{"formula": "MnCuGa intermetallic", "sg": "P6̄m2", "xc": "PBEsol+SOC", "magnetic moment [Bohr magnetons per atom]": 0.95}